DFT results

Formula & Symmetry & System & Functional & Result \\
\hline
RhNiAg$_{2}$O$_{4}$(0 0 1) slab & No. 10 & top layer 2 O, then NiRh and, on the other side, top layer 2 Ag, then 2 O & r²SCAN & mean surface energy 1.21 J/m²; mean tensile surface stress averaged over directions 2.7 N/m \\
CuSmSi(10$\bar{1}$0) slab & No. 194 & top layer 2 Sm, then CuSi and, on the other side, top layer CuSi, then CuSi & r²SCAN & mean surface energy 1.86 J/m²; mean tensile surface stress averaged over directions 1.1 N/m \\
GaAgGeSe$_{4}$(1 1 0) slab & No. 82 & top layer Se, then Ge and, on the other side, top layer AgGaSe$_{2}$, then Se & r2SCAN+rVV10 & mean surface energy 0.54 J/m²; filled surface states above valence top 0.11 eV; mean tensile surface stress averaged over directions 0.5 N/m \\
FeMn$_{3}$B$_{4}$(0 1 2) slab & No. 6 & top layer 2 B, then MnFe and, on the other side, top layer 2 B, then 2 Mn & r²SCAN & mean surface energy 2.28 J/m²; mean tensile surface stress averaged over directions 4.0 N/m \\